Calculations on a (10$\bar{1}$0)-cut slab of B4 (wurtzite, P63mc) ZnO with 6 cationic layers and vacuum on both sides (pristine surfaces, 2D lattice optimized, areas of the initial as-cut cell) with r2SCAN+rVV10 (remark: not checked against measurements) yield an average surface M–O_3c bond length of 1.89 Å, an average Bader charge on surface O atoms bonded to 3 cations of -1.22 e, an average surface M–O_4c bond length of 1.96 Å and an average Bader charge on surface O atoms bonded to 4 cations of -1.25 e.

Calculations on the conversion of adsorbed WF$_6$ and adsorbed boron into adsorbed WF$_5$ and adsorbed BF on W(110) with rev-vdW-DF2 (remark: this method missed its lab check; an adsorbed state has a lower form, perhaps behind a barrier; DFT didn't follow the whole path) yield a barrier height from the separately adsorbed reactants of 0.56 eV.

Calculations on the gas-phase dissociative electron attachment e⁻ + GaMe(O2CH) → Ga(O2CH) + CH3⁻ with CCSD(T)//ωB97X-D3(BJ) (remark: not checked against measurements) yield a reaction threshold energy from thermochemistry at 0 K of 0.98 eV.

Calculations on Sc-W co-doped m-Hf$_{0.5}$Zr$_{0.5}$O$_2$ (P21/c), 6.25 cat% Sc and 3.12 cat% W (0 GPa, Zr$_{15}$Hf$_{14}$Sc$_2$WO$_{64}$ quasirandom supercell, single configuration) with DFT (LDA) (remark: not checked against measurements) yield a direction-averaged optical permittivity of 5.23.

With ωB97M-V/SMD//B3LYP-D4 with no outer waters, we obtain for HfF$_6$²⁻ (aq) (octahedral, S = 0) an intrinsic atomic orbital (IAO) charge of the Hf atom of 1.85 e and an average F ligand charge (IAO) of -0.64 e.

With PBEsol ΔSCF on r2SCAN geometries, we obtain for a Sn atom occupying a Hf lattice site in HfSiO$_4$ in I4$_1$/amd (charge 0, atom: Si with 4 O at 1.62 to 1.63 Å, 3.6 Å from the defect) (remark: such values missed their lab check; the frozen core may make Si's shifts 10 to 20% too large) a Si 2p core-level shift (CLS) referenced to the ideal bulk crystal of 0.06 eV.

With RPBE//rev-vdW-DF2, we obtain for the conversion of adsorbed CH$_2$CHCH$_2$ and adsorbed oxygen into adsorbed CH$_2$CCH$_2$ and adsorbed OH on Ir(211) (remark: a much lower path may exist) a barrier height from the separately adsorbed reactants of 2.63 eV.

Calculations on the reaction Ti(N(CH3)2)2Cl* → Ti(N(CH3)2)2* + Cl* on N/Ti-terminated TiN(100) with RPBE//rev-vdW-DF2 yield a forward barrier E$_a$,fwd, referenced to the adsorbed reactant of 0.90 eV.

With transition-state theory on r2SCAN+rVV10, we obtain for the reaction O-H* + Hf(NMe2)4 → O-Hf(NMe2)3* + HNMe2 (Hf(NMe2)4 = tetrakis(dimethylamido)hafnium) at a full inhibitor layer of aniline (bound by aniline + OH* → C6H6N* + H2O; 4.3 per nm²), less one molecule per cell, on amorphous InGaZnO$_4$ film surface with an areal OH density of 6.9/nm² (supercell area 1.16 nm², p$_{gas}$ = 10 Pa) (remark: not checked against measurements; one patch of a glass that a learned potential made; the slab has a lower form; with estimated vibrations) an Arrhenius activation energy E$_a$ with the adsorbed state as initial state, T = 250 °C of 0.87 eV, a log10 of the prefactor of the reaction from the adsorbed state in s⁻¹ at 250 °C of 8.9, a log10 of the surface reaction rate constant relative to the adsorbed state, k in s⁻¹, T = 250 °C of 0.6, a log10 of the rate constant of the reverse reaction in s⁻¹ at 250 °C of 7.2 and a log10 of the reaction probability per impingement at T = 250 °C of -10.8.

Calculations on the ionizing collision of an electron with a free NH$_2$I molecule producing NH$_2$ + I⁺ + 2e with PBE0-D3(BJ)//ωB97X-D3(BJ) (remark: not checked against measurements) yield a reaction threshold energy from thermochemistry at 0 K of 12.16 eV.

Calculations on a Ga atom (bonded to 4 O; 3.33 Å from the defect) at an O vacancy holding one H (charge -1; as H on metal; the missing O was bonded to 2 Ga and 1 Zn; nearest metals Ga at 1.4 Å, Zn at 1.5 Å, Ga at 2.1 Å, Zn at 3.1 Å and Ga at 3.3 Å) in a-GaZnO (Ga:Zn = 2:1) with HSE06 on r2SCAN geometries (remark: such values missed their lab check; a learned potential made the glass; metals trap two of the electrons, and in HSE06 such forms are almost never as stable as charge +1; the sign means little, as η is near 1) yield a gallium-71 quadrupolar coupling C_Q of -14.1 MHz.

Calculations on Li on Ga's site in wurtzite GaN in P63mc (in its lowest form at each charge) with DFT (r2SCAN) (remark: not checked against measurements) yield a lowest principal value of the elastic dipole tensor for q = -1, E$_F$ = E$_{VBM}$ (positive = expansive) of 0.9 eV, an intermediate principal double-force moment of the defect (elastic dipole, positive = expansive), charge -1, Fermi level at the top of the valence band of 2.7 eV and a largest eigenvalue of the defect force-dipole tensor at charge -1, with the Fermi level at the valence band edge (positive when the defect expands the lattice) of 2.7 eV.

Calculations on SiO⁻ formation through loss of neutral OH in DEA to gaseous SiO(OH) with B2GP-PLYP-D3(BJ)//ωB97X-D3(BJ) (remark: not checked against measurements) yield a reaction threshold energy from thermochemistry at 0 K of 2.55 eV.

Calculations on the gas-phase dissociative electron attachment e⁻ + WCp(NO) → WCp + NO⁻ with r2SCAN-D4//ωB97X-D3(BJ) (remark: not checked against measurements; a ground state's spin is unsure; a structure keeps a stray imaginary mode) yield a reaction threshold energy from thermochemistry at 0 K of 3.99 eV.

With DFT-PBEsol, we obtain for the band of the antisymmetric deformation of CH3 bonded to N (4 modes per cell) at the reacting site before the step O-H* + O-SiMe2(NMe2)* → (O)2SiMe2* + HNMe2 (earlier: SiMe2(NMe2)2 binds at O-H and loses NMe2 as HNMe2) on amorphous SiO2 with 4.1 OH per nm² (1.5 nm² cell) (remark: such values missed their lab check in r2SCAN+rVV10; one small patch, and a learned potential made the glass) a harmonic vibrational frequency (intensity-weighted average) of 1427 cm-1.

With a collision-limit estimate on CCSD(T)//PBE0-D3(BJ), we obtain for the gas-phase reaction WBr4 → WBr3 + Br (remark: not checked against measurements) a common logarithm of an upper bound on the high-pressure-limit rate constant in s⁻¹ at 200 °C of -16.8, a common logarithm of an upper bound on the high-pressure-limit rate constant in s⁻¹ at 300 °C of -10.9 and a common logarithm of an upper bound on the high-pressure-limit rate constant in s⁻¹ at 400 °C of -6.7.

With rev-vdW-DF2//r2SCAN+rVV10, we obtain for MeSO3H adsorbed on hydroxylated monoclinic ZrO2(-111), with 4.5 bridging OH per nm² (coverage 0.75 per nm², intact) (remark: not checked against measurements; at best metastable, as a reacted form is lower in r2SCAN+rVV10; a bond of the surface opens) an adsorption energy (negative if bound) of -1.13 eV.

With HSE06 (partly with r2SCAN force constants) + T-matrix and Boltzmann transport, we obtain for Fe on C's site in 3C-SiC in F-43m (neutral, Fe relaxed off the site, like an interstitial beside a vacancy) (remark: the same calculation in r2SCAN missed its lab check; may not be converged in the phonon mesh; from a small supercell, whose images affect the defect strongly) a defect concentration for a 10% reduction in lattice thermal conductivity at 300 K of 2.2e+18 per cm³ and a defect concentration for a 50% reduction in lattice thermal conductivity at 300 K of 3.7e+19 per cm³.

With rev-vdW-DF2, we obtain for the adsorbed CHCC species on the N-terminated (10$\bar{1}$1) facet of ε-phase TaN a net atoms-in-molecules (AIM) charge of the adsorbate of -1.39 e, a ΔΦ upon adsorption (1 adsorbate per 1.12 nm²) of 0.16 eV and a highest adsorbate normal-mode frequency (harmonic approximation) of 3102 cm-1.

Calculations on a surface Si atom (bonded to 3 Si, and to Co of the adsorbate; 0.2 Å below the adsorbate-free surface's top heavy atom) beside intact adsorbed CoCp(CO)2 on clean Si(100)-p(2×2) with buckled dimers (θ = 0.85 nm⁻²) with r2SCAN on r2SCAN+rVV10 geometries (remark: partly dissociated, with a bond stretched by over 18%) yield a Bader atomic charge q(Si) in the electronic ground state of 0.23 e and a Bader charge on Si in the core-hole state, including the charge of the hole of -1.12 e.

Calculations on the reaction Ru(CH3C(O)CHC(CH2)O)(acac)2* → Ru(acac)2* + CH3C(O)CHC(CH2)O* on Ru(0001) precovered with 15.7 Si per nm² (1.59 nm² cell, acac: acetylacetonate) with rev-vdW-DF2 (remark: this method puts whole depositions too far uphill; the search may have missed a lower arrangement of the layer) yield a surface reaction energy ΔE, each adsorbate in its own cell of -2.19 eV.

With CCSD(T) with measured sublimation enthalpies, we obtain for the reaction Rh(CH2CHCHCH2)Cp(g) + 19 O3(g) → Rh(s) + 9 CO2(g) + 9/2 H2(g) + 19 O2(g) + H2O(g) a Δ$_r$H(298 K) of -70.14 eV.

Calculations on the reaction In* + 3 F* + 2 Si(CH3)3(OCH3)(g) → In vacancy + InF(OCH3)2(g) + 2 SiF(CH3)3(g) at a top In atom (originally bonded to 6 F) on InF$_3$(01$\bar{1}$2) (periodic surface cell, 1.17 nm² in area) with ωB97M-V//r2SCAN+rVV10 (remark: r2SCAN+rVV10 missed its lab check on which materials etch) yield an overall ΔE per removed atom of 4.50 eV.

Calculations on P on N's site in wurtzite AlN in P63mc (charge +1, spin 1/2, about C3v symmetry, nucleus: Al with 4 N at 1.88 to 1.90 Å, 3.63 Å from the atom with the most spin, mean of 6 alike) with hybrid DFT (HSE06) yield an e²qQ/h of ²⁷Al of -2.04 MHz, an EFG asymmetry parameter η of 0.41 and a Voronoi spin population of the atom of -0.001 electrons.